Computed values

At the r2SCAN meta-GGA level, interstitial S in cubic C7 V8 (P4332) shows a binding energy of a single interstitial S atom of -1.51 eV, a ΔV_rel(S_i) of 10.9 Å3 and a change in total magnetic moment of the cell on adding one S atom of 0.00 μB. According to r2SCAN meta-GGA, interstitial S in trigonal Ir3 Si2 (P-3m1) (remark: with one Si atom pushed out of its site, sensitive to the k-mesh, with the framework broken) has a binding energy of a single interstitial S atom of -3.28 eV. At the r2SCAN meta-GGA level, interstitial S in triclinic Co1 Ni7 Si8 (P-1) (remark: with one Si atom pushed out of its site, with the framework broken) shows a binding energy of a single interstitial S atom of -3.07 eV. According to r2SCAN meta-GGA, interstitial S in tetragonal Fe2 Ge1 Si1 (P4/mmm) has a binding energy of a single interstitial S atom of -4.62 eV, a ΔV_rel(S_i) of 31.9 Å3 and a change in total magnetic moment of the cell on adding one S atom of 6.36 μB.